Calculated properties

amorphous In-Zn oxide (In:Zn = 5:1), O atom (bonded to 3 In; 2.69 Å from the defect) at an O vacancy holding two H (charge 0; as two H on metals; the missing O was bonded to 3 In; nearest metals In at 1.8 Å, In at 2.3 Å, In at 2.4 Å, In at 3.1 Å and In at 3.3 Å)
functional: LAK on r2SCAN geometries
remark: such values missed their lab check; a learned potential made the glass
oxygen-17 quadrupolar coupling C_Q: 4.27 MHz

amorphous mixed oxide of indium, gallium and zinc in the atomic proportions 2:1:1, O atom (bonded to 1 In, 1 Ga and 2 Zn; 2.84 Å from the defect) at an O vacancy holding one H (charge +1; as H on metal; the missing O was bonded to 3 In and 1 Zn; nearest metals In at 2.0 Å, Zn at 2.0 Å, In at 2.3 Å, In at 2.4 Å and Ga at 3.2 Å)
functional: LAK on r2SCAN geometries
remark: such values missed their lab check; a learned potential made the glass
oxygen-17 quadrupolar coupling C_Q: 3.93 MHz

reduced-density amorphous InGaZnO4 (ρ = 5.53 g cm⁻³), O atom (bonded to 2 In and 1 Ga; 2.68 Å from the defect) at interstitial H (charge +1; as a hydroxyl; nearest metals In at 2.7 Å, In at 2.8 Å, In at 3.0 Å, Ga at 3.2 Å and Ga at 3.3 Å)
functional: LAK on r2SCAN geometries
remark: such values missed their lab check; a learned potential made the glass; includes a lasting rearrangement of the glass
oxygen-17 quadrupolar coupling C_Q: 4.37 MHz

amorphous mixed oxide of indium, gallium and zinc in the atomic proportions 1:2:1, O atom (neighbours Ga at 1.88 Å (which has 4 O), Ga at 1.94 Å (5 O), Ga at 1.96 Å (4 O); 3.22 Å from the defect) at an O vacancy holding one H (charge +1; as H on metal; the missing O was bonded to 1 In and 2 Ga; nearest metals Ga at 1.8 Å, Ga at 2.2 Å, In at 3.3 Å, In at 3.4 Å and Ga at 3.5 Å)
functional: r2SCAN
remark: such values missed their lab check; a learned potential made the glass
oxygen-17 quadrupolar coupling C_Q: 5.76 MHz
quadrupolar asymmetry parameter ηQ: 0.55

In-Ga-O in the amorphous phase (In:Ga at. ratio 2:1), O atom (bonded to 2 In and 1 Ga; to 3 In and 1 Ga without the defect; 1.70 Å from the defect) at interstitial H (charge -1; as a hydroxyl; nearest metals In at 2.6 Å, In at 2.6 Å, In at 2.6 Å, Ga at 2.8 Å and In at 2.9 Å)
functional: HSE06 on r2SCAN geometries
remark: such values missed their lab check; a learned potential made the glass; it may ionize in a larger cell; metals trap two of the electrons, and in HSE06 such forms are almost never as stable as charge +1
oxygen-17 quadrupolar coupling C_Q: 3.94 MHz

In-Zn-O in the amorphous phase (In:Zn at. ratio 1:5), O atom (bonded to 2 In and 2 Zn; 3.48 Å from the defect) at interstitial H (charge -1; as a hydroxyl; nearest metals Zn at 2.0 Å, Zn at 2.3 Å, Zn at 2.5 Å, Zn at 2.5 Å and Zn at 2.8 Å)
functional: HSE06 on r2SCAN geometries
remark: such values missed their lab check; a learned potential made the glass; it may ionize in a larger cell; metals trap two of the electrons, and in HSE06 such forms are almost never as stable as charge +1
oxygen-17 quadrupolar coupling C_Q: -1.78 MHz

amorphous mixed oxide of indium, gallium and zinc in the atomic proportions 2:3:1, O atom (bonded to 1 In, 2 Ga and 1 Zn; 2.90 Å from the defect) at interstitial H (charge -1; as H on metal; nearest metals In at 1.8 Å, In at 2.1 Å, Ga at 2.7 Å, Ga at 2.8 Å and In at 3.2 Å)
functional: r2SCAN
remark: such values missed their lab check; a learned potential made the glass; the structure isn't a minimum in HSE06; usually not the lowest form at this charge; includes a lasting rearrangement of the glass; the sign means little, as η is near 1
oxygen-17 quadrupolar coupling C_Q: -2.61 MHz
quadrupolar asymmetry parameter ηQ: 0.93

In-Zn-O in the amorphous phase (In:Zn at. ratio 1:2), O atom (bonded to 3 In and 1 Zn; to 3 In without the defect; 2.83 Å from the defect) at an O vacancy holding one H (charge -1; as H on metal; the missing O was bonded to 2 In and 2 Zn; nearest metals Zn at 1.9 Å, In at 1.9 Å, Zn at 2.4 Å, In at 2.6 Å and Zn at 3.0 Å)
functional: HSE06 on r2SCAN geometries
remark: such values missed their lab check; a learned potential made the glass; it may ionize in a larger cell; metals trap two of the electrons, and in HSE06 such forms are almost never as stable as charge +1; the sign means little, as η is near 1
oxygen-17 quadrupolar coupling C_Q: -2.63 MHz

Ga-Zn-O in the amorphous phase (Ga:Zn at. ratio 5:1), O atom (bonded to 3 Ga; 2.84 Å from the defect) at an O vacancy holding two H (charge 0; as two H on metals; the missing O was bonded to 2 Ga and 1 Zn; nearest metals Ga at 1.7 Å, Ga at 1.9 Å, Zn at 2.0 Å, Ga at 3.0 Å and Ga at 3.2 Å)
functional: r2SCAN
remark: such values missed their lab check; a learned potential made the glass
oxygen-17 quadrupolar coupling C_Q: 6.07 MHz
quadrupolar asymmetry parameter ηQ: 0.57

amorphous In-Ga oxide (In:Ga = 1:5), O atom (bonded to 2 In and 1 Ga at 1.81 to 2.15 Å), defect-free, quenched sample 5
functional: r2SCAN
remark: such values missed their lab check; a learned potential made the glass; the sign means little, as η is near 1
oxygen-17 quadrupolar coupling C_Q: 3.85 MHz
quadrupolar asymmetry parameter ηQ: 0.97

amorphous In-Ga oxide (In:Ga = 3:1), O atom (bonded to 4 In at 2.17 to 2.31 Å), defect-free, quenched sample 6
functional: r2SCAN
remark: such values missed their lab check; a learned potential made the glass
oxygen-17 quadrupolar coupling C_Q: -1.75 MHz
quadrupolar asymmetry parameter ηQ: 0.73

In-Ga-O in the amorphous phase (In:Ga at. ratio 1:1), O atom (bonded to 2 In and 1 Ga; 2.61 Å from the defect) at an O vacancy with one H 2.4 Å away (charge -1; as H on metal; the missing O was bonded to 1 In and 2 Ga; the metals nearest to the vacant site are Ga at 1.3 Å, In at 1.9 Å, Ga at 2.2 Å, Ga at 3.6 Å and In at 3.6 Å)
functional: r2SCAN
remark: such values missed their lab check; a learned potential made the glass; metals trap two of the electrons, and in HSE06 such forms are almost never as stable as charge +1
oxygen-17 quadrupolar coupling C_Q: 3.63 MHz
quadrupolar asymmetry parameter ηQ: 0.34

In-Ga-O in the amorphous phase (In:Ga at. ratio 1:2), O atom (bonded to 2 In and 1 Ga at 1.95 to 2.15 Å), melt-quench model no. 4, without defects
functional: r2SCAN
remark: such values missed their lab check; a learned potential made the glass
oxygen-17 quadrupolar coupling C_Q: 5.46 MHz
quadrupolar asymmetry parameter ηQ: 0.29

amorphous mixed oxide of indium, gallium and zinc in the atomic proportions 3:1:1, O atom (bonded to 3 In and 1 Zn; 3.33 Å from the defect) at interstitial H (charge -1; as H on metal; nearest metals Zn at 1.6 Å, In at 1.9 Å, In at 3.0 Å, In at 3.4 Å and In at 3.5 Å)
functional: LAK on r2SCAN geometries
remark: such values missed their lab check; a learned potential made the glass; usually not the lowest form at this charge
oxygen-17 quadrupolar coupling C_Q: 2.50 MHz

In-Zn-O in the amorphous phase (In:Zn at. ratio 1:1), O atom (bonded to 2 In and 2 Zn; 3.23 Å from the defect) at an O vacancy (charge +2; the missing O was bonded to 2 In and 2 Zn; nearest metals In at 2.2 Å, Zn at 2.3 Å, Zn at 2.5 Å, In at 2.7 Å and Zn at 2.9 Å)
functional: HSE06 on r2SCAN geometries
remark: such values missed their lab check; a learned potential made the glass; includes a lasting rearrangement of the glass
oxygen-17 quadrupolar coupling C_Q: -1.91 MHz

amorphous mixed oxide of indium, gallium and zinc in the atomic proportions 1:4:1, O atom (neighbours Ga at 1.85 Å (which has 4 O), Ga at 1.91 Å (4 O), Ga at 2.05 Å (4 O); 2.38 Å from the defect) at an O vacancy holding two H (charge 0; as two H on metals; the missing O was bonded to 3 Ga and 1 Zn; nearest metals Ga at 1.7 Å, Ga at 2.0 Å, Ga at 2.4 Å, Zn at 2.7 Å and Ga at 3.5 Å)
functional: LAK on r2SCAN geometries
remark: such values missed their lab check; a learned potential made the glass
oxygen-17 quadrupolar coupling C_Q: 5.93 MHz
quadrupolar asymmetry parameter ηQ: 0.60